Calculated properties

crystal  case  theory  remark  result
tungsten (110) surface with an ordered (2×1) oxygen adlayer in three-fold hollows at half-monolayer coverage  reaction MoO2Cl2 → MoO2Cl* + Cl* at a full inhibitor layer of aniline (bound by aniline → C6H6N* + ½ H2; 3.5 per nm²), supercell area of 1.70 nm²  r2SCAN+rVV10  not checked against measurements  reaction energy to the adsorbed products, relative to the separated reactants 0.06 eV
wz-CoO(0001) with 5.7 bridging OH nm⁻², as a model of the native oxide on cobalt  reaction Ru(tmm)(CO)3 → Ru(tmm)(CO)2* + CO (Ru(tmm)(CO)3 = tricarbonyl(trimethylenemethane)ruthenium) at a full inhibitor layer of butanethiol (bound by BuSH + OH* → C4H9S* + H2O; 5.7 per nm²), less one molecule per cell,, supercell area of 1.40 nm²  optB88-vdW//r2SCAN+rVV10  not checked against measurements; other bonds change too; this method nearly closes the oxide's gap  reaction energy to the adsorbed products, relative to the separated reactants 1.41 eV; overall energy change of reaction from isolated reactants to isolated products 1.64 eV
amorphous Al2O3 surface bearing 7.2 OH groups per nm²  reaction O-H* + MoO2Cl2 → O-MoO2Cl* + HCl at a full inhibitor layer of pinacolborane (bound by HBpin + H* → BC6H12O2* + H2; 2.7 per nm²), supercell area of 1.11 nm²  optB88-vdW//r2SCAN+rVV10  not checked against measurements; one patch of a glass that a learned potential made; the slab has a lower form  reaction energy to the adsorbed products, relative to the separated reactants -0.03 eV; overall energy change of reaction from isolated reactants to isolated products 0.09 eV
amorphous SiO2 surface bearing 4.1 OH groups per nm²  reaction O-H* + AlHMe2 → O-AlHMe* + CH4 (AlHMe2 = hydridodimethylaluminium), supercell area of 1.45 nm²  r2SCAN+rVV10  not checked against measurements; one patch of a glass that a learned potential made; the gaseous product is hardly bound there; the slab has a lower form  reaction energy to the adsorbed products, relative to the separated reactants -2.14 eV
bare Mo(110) slab  reaction MoF6 → MoF4* + F* + F* at a full inhibitor layer of butanethiol (bound by BuSH → C4H9S* + ½ H2; 5.9 per nm²), less one molecule per cell,, supercell area of 1.54 nm²  optB88-vdW//r2SCAN+rVV10  not checked against measurements; the inhibitors move aside, over an unknown barrier  reaction energy to the adsorbed products, relative to the separated reactants -3.31 eV
bare Ru(0001) slab  reaction C3H8ClSi* + H2O → SiMe3Cl + OH* at a full inhibitor layer of chlorotrimethylsilane (bound by SiMe3Cl → SiC3H8Cl* + ½ H2; 2.5 per nm²), supercell area of 1.57 nm²  r2SCAN+rVV10  this method missed its lab check on layers' densities and losses; some of the layer's molecules broke further as it was packed  annealed-surface reaction energy, separated reactants to separated products -0.66 eV
amorphous HfO2 surface bearing 6.7 OH groups per nm²  reaction O-H* + MoCl5 → O-MoCl4* + HCl at a full inhibitor layer of trimethoxy(propyl)silane (bound by Si(nPr)(OMe)3 + H* → SiC5H13O2* + CH4O; 2.5 per nm²), supercell area of 1.19 nm²  HSE06-D3(BJ)//r2SCAN+rVV10  not checked against measurements; one patch of a glass that a learned potential made; other bonds change too  overall energy change of reaction from isolated reactants to isolated products 0.93 eV
clean TiN (100) facet  reaction Mo(CO)6 → Mo(CO)5* + CO* at a full inhibitor layer of ethanol (bound by EtOH → C2H5O* + ½ H2; 6.7 per nm²), less one molecule per cell,, supercell area of 1.78 nm²  rev-vdW-DF2//r2SCAN+rVV10  not checked against measurements; a product has no bond to the surface, and might desorb  reaction energy to the adsorbed products, relative to the separated reactants 0.69 eV
β-Si3N4(0001) with 6.0 OH and 6.0 NH per nm², carrying the product of O-H* + Mo(PhEt)2 → O-Mo(PhEt)(PhEt·H)*  reaction Mo(PhEt)(PhEt·H)* + H2 → Mo(PhEt·H)(H2)* + PhEt (with the co-reactant's H-H bond parted), supercell area of 1.50 nm²  ωB97M-V//r2SCAN+rVV10  not checked against measurements; the reference surface relaxed to a lower form; the slab has a lower form; the surface rearranged as it relaxed  overall energy change of reaction from isolated reactants to isolated products 0.59 eV
Si0.5Ge0.5(100) with OH on each dimer's Si and H on its Ge, on alternate sides of the row  reaction HfCl4 → HfCl3* + Cl* (opening one of the surface's Si-Si bonds), supercell area of 1.22 nm²  rev-vdW-DF2//r2SCAN+rVV10  not checked against measurements; one random arrangement of the alloy  reaction energy to the adsorbed products, relative to the separated reactants 1.34 eV
disordered RuO2 layer on Ru(0001), with 3.8 OH per nm² (a model of ruthenium's native oxide)  reaction C3H9OSi* + H2 → C3H10OSi + H* at a full inhibitor layer of (dimethylamino)trimethylsilane (bound by SiMe3(NMe2) + H* → SiC3H9* + C2H7N; 2.5 per nm²), supercell area of 1.57 nm²  r2SCAN+rVV10  this method missed its lab check on layers' densities and losses; one patch of a glass that a learned potential made  reaction energy to the adsorbed products, relative to the separated reactants -0.66 eV; overall energy change of reaction from isolated reactants to isolated products 0.86 eV; energy cost of desorbing the volatile by-product 1.52 eV
hydrogen-terminated 4H-SiC(0001) surface with one H bonded to each topmost Si  reaction Si-H* + Hf(MeCp)2Me(OMe) → Si-OMe* + HfH(MeCp)2Me (Hf(MeCp)2Me(OMe) = methoxo(methyl)bis(methylcyclopentadienyl)hafnium), supercell area of 0.98 nm²  rev-vdW-DF2//r2SCAN+rVV10  not checked against measurements; on the hexagonally stacked one of this polytype's two terraces  reaction energy to the adsorbed products, relative to the separated reactants -0.09 eV; overall energy change of reaction from isolated reactants to isolated products 0.53 eV; energy cost of desorbing the volatile by-product 0.62 eV
bare Cu(111) slab  reaction Ru(EtCp)(dmpd) → C14H19Ru* + H* (by C-H scission; Ru(EtCp)(dmpd) = (2,4-dimethylpentadienyl)(ethylcyclopentadienyl)ruthenium) at a full inhibitor layer of 3-hexyne (bound by hexyne → C6H9* + ½ H2; 2.7 per nm²), supercell area of 1.48 nm²  rev-vdW-DF2//r2SCAN+rVV10  not checked against measurements; a product has no bond to the surface, and might desorb; the inhibitors move aside, over an unknown barrier  reaction energy to the adsorbed products, relative to the separated reactants 0.90 eV
amorphous InGaZnO4 with 6.9 OH per nm²  reaction Hf(NEtMe)4 → Hf(NEtMe)3* + NEtMe* (Hf(NEtMe)4 = tetrakis(ethylmethylamido)hafnium), 2.33 nm² cell  rev-vdW-DF2//r2SCAN+rVV10  not checked against measurements; one patch of a glass that a learned potential made; the slab has a lower form  reaction energy to the adsorbed products, relative to the separated reactants -1.27 eV
Si(100)-(2×1), with one H on each dimer atom  reaction Si-H* + MoO2(acac)2 → Si-(MoO2(acac)2·H)* (MoO2(acac)2 = bis(acetylacetonato)dioxomolybdenum), 2.36 nm² cell  rev-vdW-DF2//r2SCAN+rVV10  not checked against measurements; the path was followed in a higher electronic state  reaction energy to the adsorbed products, relative to the separated reactants -1.16 eV
amorphous TiO2 with 4.1 OH per nm², carrying the product of O-H* + MoOCl4 → O-MoOCl3* + HCl  reaction MoOCl3* + H2 → MoHOCl2* + HCl, supercell area of 1.46 nm²  optB88-vdW//r2SCAN+rVV10  not checked against measurements; one patch of a glass that a learned potential made  reaction energy to the adsorbed products, relative to the separated reactants 0.63 eV; overall energy change of reaction from isolated reactants to isolated products 1.02 eV; energy cost of desorbing the volatile by-product 0.39 eV
bare Ir(111) slab  reaction C4H9S* → C4H8 + SH* at a full inhibitor layer of butanethiol (bound by BuSH → C4H9S* + ½ H2; 5.7 per nm²), supercell area of 1.59 nm²  r2SCAN+rVV10  this method missed its lab check on layers' densities and losses  energy of reaction to the adsorbed products 0.92 eV; reaction energy with products at infinite separation 1.39 eV; energy cost of desorbing the volatile by-product 0.47 eV
bare cubic TaN(100), distorted  reaction Hf(NMe2)4 → Hf(NMe2)3* + NMe2* (Hf(NMe2)4 = tetrakis(dimethylamido)hafnium) at a full inhibitor layer of 3-hexyne (bound by hexyne → C6H9* + ½ H2; 3.2 per nm²), less one molecule per cell,, 1.54 nm² cell  optB88-vdW//r2SCAN+rVV10  not checked against measurements; its electronic state is in doubt; the ideal slab's distortion is peculiar to this cell  reaction energy to the adsorbed products, relative to the separated reactants -0.21 eV
amorphous MoO3 with 4.1 OH per nm² (a model of molybdenum's native oxide), carrying the product of Ru(chd)(CO)3 → Ru(chd)(CO)2* + CO  reaction Ru(chd)(CO)2* + H2 → Ru(chd)(CO)2(H2) (which leaves the surface), supercell area of 1.46 nm²  r2SCAN+rVV10  not checked against measurements; its electronic state is in doubt; one patch of a glass that a learned potential made; the precursor's own reaction is doubtful  reaction energy to the adsorbed products, relative to the separated reactants 0.00 eV; energy cost of desorbing the volatile by-product 1.19 eV
bare (001) surface of tetragonal β-Mo2N-type W2N  reaction Ru(EtCp)2 → C14H17Ru* + H* (by C-H scission, on the surface's metal atoms; Ru(EtCp)2 = bis(ethylcyclopentadienyl)ruthenium) at a full inhibitor layer of (dimethylamino)trimethylsilane (bound by SiMe3(NMe2) → SiC5H14N* + ½ H2; 2.0 per nm²), supercell area of 1.46 nm²  optB88-vdW//r2SCAN+rVV10  not checked against measurements; its electronic state is in doubt; the slab has a lower form  reaction energy to the adsorbed products, relative to the separated reactants 0.21 eV
amorphous WO3 with 4.1 OH per nm² (a model of tungsten's native oxide), carrying the product of O-H* + Mo(cht)(CO)3 → O-Mo(CO)3(cht·H)*  reaction Mo(CO)3(cht·H)* + H2 → MoH(CO)3* + cht·H2, 1.46 nm² cell  rev-vdW-DF2//r2SCAN+rVV10  not checked against measurements; one patch of a glass that a learned potential made; other bonds change too; the precursor's own reaction is doubtful  reaction energy to the adsorbed products, relative to the separated reactants -0.20 eV; overall energy change of reaction from isolated reactants to isolated products 0.68 eV; energy cost of desorbing the volatile by-product 0.88 eV